Simulation summary

With DFT-PBEsol, we obtain for a neutral Cl-on-Br antisite (site 2 of 2) in Cs2IrClBr5 in I4mm (36-atom cell, from the pure elements) an energy of formation of -0.23 eV.